First-principles data

Task: estimate the HSE06 result for BaFeO3 in P63mc.
Answer: E_g (HSE06) 1.52 eV

Task: estimate the HSE06 result for Ca2Ni3F12 in R-3.
Answer: E_g (HSE06) 2.29 eV